Calculated properties

compound  space group  system  method  remark  result
perovskite SrZrO3 with 1 Zr replaced by Nb and 1 O by N in a supercell of 8 formula units  -  space group P1, fully optimized lattice, most stable atomic arrangement found  LDA  not checked against measurements  calculated E_g 2.56 eV
Ga:ZrO2 in the antipolar Pbca phase, 12.5 cation% Ga, with compensating V_O on 3.12% of O sites  -  epitaxially strained to the (111) plane of the polar phase at +2% biaxial strain, in its own lowest-energy orientation, single Zr28Ga4O62 SQS  r²SCAN+rVV10  not checked against measurements  shortest lattice parameter of the pseudocubic cell 5.061 Å; middle pseudocubic lattice parameter 5.121 Å; largest pseudocubic lattice parameter 5.262 Å
ZrB2  P6/mmm, no. 191  vacancy-assisted chromium migration, occupying the Zr lattice site, associated with a missing Zr atom  r²SCAN  this method missed its lab check; may not be converged with the cell's size  Q at fixed vacancy concentration 5.00 eV
BiSbTe3  P2/m, no. 10  Sc_Bi, atomically ordered alloy, each species in equilibrium with its pure elemental phase  rev-vdW-DF2 with HSE06 band edges  an unsure finite-size correction; not checked against measurements  midgap formation energy -2.41 eV; preferred defect charge q with the electron chemical potential at mid-gap 0.00 e
bare Ti(0001)  -  reaction SiMe3(NMe2) → SiMe3* + NMe2* (dissociative adsorption), 1.19 nm² cell  r²SCAN+rVV10  not checked against measurements; r2SCAN+rVV10's magnetism here may be an artefact  energy of reaction, from isolated reactants to product -1.83 eV; reaction energy relative to the separated reactants, product at the best site found -1.92 eV
zinc-blende BN  -  (Si_B–V_N) defect complex, charge +1, spin 1/2, about Cs symmetry, nucleus: B with 4 N at 1.54 to 1.57 Å, 2.54 Å from the atom with the most spin, mean of 2 alike  HSE06  in a test radical the isotropic part was over 25% off the all-electron value  principal ¹¹B hyperfine coupling constant of smallest magnitude 4.46 MHz; intermediate-magnitude principal value of the ¹¹B hyperfine tensor 4.63 MHz; largest-magnitude principal value of the ¹¹B hyperfine tensor 7.17 MHz; core spin-polarisation contribution to the ¹¹B Fermi contact term 0.05 MHz
an N vacancy with added O near the interface of Si3N4 on the polar faces of Al0.25Ga0.75N  -  1.2 Å into the amorphous Si3N4 from interface 1, the metal face, (0001), of Al0.25Ga0.75N against Si3N4  HSE06  one site in one model; shallow levels aren't counted  charge state with the lowest formation energy at every Fermi level in the Al0.25Ga0.75N gap 1 e
non-crystalline Si2N2O with functional groups at areal densities of 1.7 nm⁻² (NH2), 3.4 nm⁻² (OH) and 3.4 nm⁻² (NH)  -  etch step (*N)(*O)2Si(NH2) + HF(g) → (*N)(*O)2SiF + NH3(g) (HF replacing NH2, with a neighbouring group of the surface as the proton's relay), Si site with initial bond lengths Si-O 1.63, 1.64 Å and Si-N 1.71, 1.72 Å, breaking the 1.71 Å bond, 1.18 nm² cell  rev-vdW-DF2//r²SCAN+rVV10  not checked against measurements; one patch of a glass that a learned potential made; one site of one small amorphous model; the surface is metastable, as it has a lower form  adsorption energy E_ads before reaction (negative = exothermic) -0.94 eV
2×2 Al-adatom reconstruction of clean AlN(0001)  -  neutral P atom on N's site, calculated in a cell of 1.00 square nanometers  r²SCAN+rVV10  includes a rearrangement of the surface  change in the cell's outward dipole (with P in the fourth atomic layer, from the slab with P in the sixth atomic layer) -0.07 e Å
amorphous In-Ga-Zn oxide (In:Ga:Zn = 1:1:2)  -  In atom (bonded to 6 O; 3.86 Å from the defect) at an O vacancy holding one H (charge -1; as H on metal; the missing O was bonded to 2 In and 2 Zn; nearest metals Zn at 1.7 Å, Zn at 2.0 Å, In at 2.1 Å, In at 2.1 Å and In at 3.1 Å)  r²SCAN  not checked against measurements; a learned potential made the glass; it may ionize in a larger cell; metals trap two of the electrons, and in HSE06 such forms are almost never as stable as charge +1; without the cell's charged background, about 0.2 eV higher per unit of positive charge; with the core hole its sign may differ  initial-state indium 1s core-electron binding energy minus its mean value in the film without defects 0.27 eV; ΔE_B(In 1s, initial state) with respect to the same site in the defect-free cell -0.03 eV
RuAl(110) bearing 1.0 Br per nm² on the terrace  -  etch step *AlBr2 + *Br → AlBr3(g) (the Al is an adatom, and takes Br from the terrace), simulation cell with a 1.00 nm² cross-section parallel to the surface  RPBE//r²SCAN+rVV10  not checked against measurements; its electronic state is in doubt; r2SCAN+rVV10's magnetism here may be an artefact  desorption energy of the gas-phase product from its most stable adsorbed configuration found 1.49 eV
monoclinic HfO2  -  (Ti_Hf–F_i) defect complex, charge -2, spin 1/2, about C1 symmetry, nucleus: Hf with 7 O at 2.06 to 2.24 Å, 3.37 Å from the atom with the most spin  r²SCAN on HSE06 geometries  -  N↑ − N↓ in the atom's Voronoi cell 0.005 electrons
bilayer van der Waals heterostructure of MgCl2 on PtSe2 in the antiparallel AbC AcB configuration  -  atomic planes listed from the bottom, A/B/C for anions, layers strained to share one in-plane unit cell  LDA  not checked against measurements  calculated E_g 1.34 eV
gaseous BCl3(OH2)  -  name: aquatrichloroboron  binary-encounter-Bethe (BEB) theory on G0W0 levels//ωB97X-D3(BJ)  not checked against measurements  total electron-impact ionization cross section at 12 eV 0.225 Å²; total electron-impact ionization cross section at 15 eV 2.10 Å²; total electron-impact ionization cross section at 20 eV 5.47 Å²; total electron-impact ionization cross section at 30 eV 10.1 Å²; total electron-impact ionization cross section at 50 eV 13.9 Å²; total electron-impact ionization cross section at 70 eV 14.6 Å²
hydroxylated (101) face of α-cristobalite SiO2 with 4.9 OH nm⁻² present as single silanols  -  band of the O-H stretch of weakly hydrogen-bonded OH bonded to Si (the lower in wavenumber of 2 such; one mode per cell) at the reacting site before the step O-HfBr3* + NH3 → O-HfBr2(NH2)* + HBr (earlier: HfBr4 binds at O-H and loses Br as HBr), cell covering 1.6 square nanometres  r²SCAN+rVV10  not checked against measurements  surface-normal component of the infrared intensity per cell 120 km/mol
anatase (TiO2)  -  Co_Ti, total spin moment of 3 μB in the +2 charge state and 2 μB in the +1 charge state, with a metastable structure in the +2 charge state  HISS  the same atoms are lower as another defect; such values missed their lab check  0 K emission peak width (FWHM) for capture of a CBM electron by the +2 charge state 0.57 eV
TS2 structure for aqueous-phase Si–O scission of Si(OH)2F-OSi(OH)3 (a molecular model of SiO2) by the HF2⁻ anion  -  4 further explicit waters, etchant at 1 mol/L, associative path; at this point: Si-O breaks and H transfer  ωB97M-V/SMD//B3LYP-D4  the vibrations don't confirm a saddle  Si-O WBO (bond to leaving group) 0.08; net atomic charge of the silicon centre from intrinsic atomic orbitals 2.04 e; leaving O atom charge (IAO) -0.92 e
diamond cubic Si  -  (In_Si–Te_Si) defect complex, M_tot = 0 μ_B at q = +1, M_tot = 1 μ_B at q = 0  r²SCAN  depends on the cell's size; from an extrapolated curve; such barriers missed their lab check, and real ones can be far lower  classical hole capture barrier at charge 0 from the configuration coordinate diagram 1.89 eV
a-Ga-Zn-O (cation ratio Ga:Zn = 1:5)  -  metal with a share of the trapped electrons at an O vacancy holding one H (charge -1; with two electrons trapped on metals)  r²SCAN ΔSCF  not checked against measurements; a learned potential made the glass; without the cell's charged background, about 0.2 eV higher per unit of positive charge; some sites may ionize in a larger cell; some sites aren't minima in HSE06; most sites are probably less stable than at charge +1  average Zn 2p binding energy shift for 31 sites occupied by Zn, with respect to the Zn average in the defect-free film -0.05 eV; lowest Zn 2p chemical shift from the mean zinc binding energy in the defect-free film (31 sites where the atom is zinc) -0.61 eV; Zn 2p BE shift vs. the defect-free film's Zn mean (highest of 31 sites occupied by Zn) 0.61 eV; ΔE_B(Zn 2p) relative to the Zn average in the defect-free film (mean of the 3 sites coordinated to 2 O) 0.10 eV; mean Zn 2p binding-energy shift of the 6 sites coordinated by 2 O and 1 H, referenced to the mean for Zn in the defect-free film 0.20 eV; ΔE_B(Zn 2p) relative to the Zn average in the defect-free film (mean of the 19 sites coordinated to 3 O) -0.16 eV
Ir(CH2CHCH2)(CO)3 adsorbed on Ir(100)  -  -  r²SCAN+rVV10//rev-vdW-DF2  the same calculation in rev-vdW-DF2 missed its lab check  adsorption energy E_ads (negative = bound) -5.78 eV; formation energy (reference phases: Ir(s), CH4(g), H2O(g), H2(g)) 5.12 eV
slab of Ge(111) whose top-layer atoms are each capped with one H  -  etch step (*Ge)GeH2F → *GeF + GeH2(g) (GeH2 leaving), computational cell spanning 1.25 nm² in the surface plane  rev-vdW-DF2//r²SCAN+rVV10  r2SCAN+rVV10 missed its lab check on barriers; the products lie above the transition state; the saddle covers only part of the step  kinetic barrier 1.44 eV; largest forward energy span between any two states of the reaction profile, including desorption 2.17 eV
reaction HfCp2(NH)* → HfCp2N* + H* on Hf/N-terminated HfN(100)  -  -  optB88-vdW//rev-vdW-DF2  the same calculation in rev-vdW-DF2 missed its lab check; an adsorbate's ring lies on the surface, and has nearly left its metal  intrinsic activation energy of the surface step, from the adsorbed reactant 1.85 eV
antiparallel bilayer of MgCl2 on HfS2 with its upper layer shifted 5/6 of the cell's long diagonal from AbC CbA stacking  -  upper-case anion and lower-case cation sites, lettered from below, strained to a common lattice, AbC AcB located at 1/3  r²SCAN+rVV10  not checked against measurements  E − E(AbC AcB) 36.10 meV per unit cell; interlayer spacing d (between the facing atomic planes) 3.446 Å; dipole potential step (upper vacuum relative to lower vacuum) 79.2 mV
bare NiAl(110)  -  ordered monolayer of the phosphonic acid C10H6F17O3P (R-PO(OH)2 → RPO3* + H2, R = 1H,1H,2H,2H-perfluorodecyl), 3.46 molecules per nm², 2 per cell  r²SCAN+rVV10 on rev-vdW-DF2 geometries  this kind of calculation missed its lab check; such changes were mostly too negative  WF shift vs. uncoated substrate 0.07 eV
hydroxylated hexagonal La2O3(0001) surface with 10.0 OH/nm²  -  band of the O-H stretch of OH bonded to three La (the higher in wavenumber of 2 such; one mode per cell) at the reacting site before the step O-H* + O-HfCl3* → (O)2HfCl2* + HCl (earlier: HfCl4 binds at O-H and loses Cl as HCl), cell covering 1.2 square nanometres  r²SCAN+rVV10  such values missed their lab check in r2SCAN+rVV10; one of several forms of this termination  harmonic vibrational wavenumber ν̃ 3802 cm-1; anharmonicity-corrected wavenumber (Morse model) 3615 cm-1; harmonic vibrational frequency upon H-to-D isotopic substitution 2768 cm-1
polar Pca2₁ phase of HfO2 with 12.5 cat.% Y and compensating vacancies on 3.12% of O sites  -  biaxially strained (0%) (111) film, single Hf28Y4O62 SQS, coherent polarization reversal by exchange of the polar and nonpolar spacer layers  r²SCAN+rVV10  -  volume per cation at the transition state 33.77 Å³; calculated E_g (at the transition state) 4.38 eV
W(110) with one threefold-site O atom per two top-layer W atoms (2×1 periodicity)  -  O atom (in C5MoO5; bonded to C; one of 5 alike) of reacted Mo(CO)6 (split into C5MoO5 (on O) and CO (on W)), adsorbed at an areal density of 0.88/nm²  r²SCAN ΔSCF on r²SCAN+rVV10 geometries  its lab check passed, but had no case like this; other products may be lower  E_B(O 1s) (E_F = 0, calibrated to one experimental line) 532.52 eV
Pca2₁ Hf0.25Zr0.75O2 with 3.12% Ge on the cation sites  -  stress-free, one SQS (Zr24Hf7GeO64), homogeneous switching, polar layers become spacers and spacers become polar  LDA  not checked against measurements  energy of the switched state relative to the initial state, with the dopant sites unchanged 0.5 meV per formula unit; P_sp (half the switching charge along c) 52.6 μC/cm²
HfZrO4  Cmmm, no. 65  Au_i  DD-RSH-CAM  a lower state may be missing; spin-orbit coupling matters here, and is left out; the carriers may be the host's own; less sure for a partly filled d or f shell; an unsure finite-size correction; a charge may not be stable; this method missed its lab check  (4+/5+) thermodynamic transition level above the valence band edge 1.23 eV; (4+/5+) thermodynamic transition level below the conduction band edge 5.29 eV
fluorinated α-Al2O3(0001), with 10.2 F per nm²  -  reaction Al* + 3 F* + CH3COOH(g) → Al vacancy + AlF2(CH3COO)(g) + HF(g) at a top Al atom (originally bonded to 3 F and 3 O), in a rebuilt form of the surface, 1.37 nm² cell  HSE06-D3(BJ)//r²SCAN+rVV10  r2SCAN+rVV10 missed its lab check on which materials etch; the surface has many rebuilt forms, and lower ones may exist  energy of the overall reaction per atom removed 4.06 eV
fourth intermediate in the aqueous cleavage of the Ge-N bond of GeF3-NHGe(OH)3 (a cluster model of the oxidised surface of a nitride of Ge) by HF  -  3 further explicit waters, etchant at 1 mol/L, associative path; at this point: adduct  B3LYP-D4/C-PCM  -  Ge-N bond distance (bond to the leaving group) 2.064 Å; new Ge–O bond length 1.866 Å; entering group–reaction centre–leaving group bond angle 89 deg
β-Si3N4  -  Ir_Si, charge -1, spin 1, about Cs symmetry, nucleus: Ir with 5 N at 1.94 to 2.51 Å, part of the defect and with the most spin  DD-PBE0 on HSE06 geometries  the ground state is unsure  N↑ − N↓ in the atom's Voronoi cell 1.213 electrons